- ScHf2Sn2 (P4/mbm): r²SCAN total spin moment M_spin with spin–orbit coupling (SOC) 0.42 μB per formula unit
- Sc4GaSbO (Cmcm): r²SCAN total spin moment M_spin with spin–orbit coupling (SOC) 1.53 μB per formula unit
- CrPtGa (Cm): r²SCAN total spin moment M_spin with spin–orbit coupling (SOC) 0.15 μB per formula unit
- Ba6IrO (P-31m): r2SCAN+rVV10 total spin moment M_spin with spin–orbit coupling (SOC) 0.39 μB per formula unit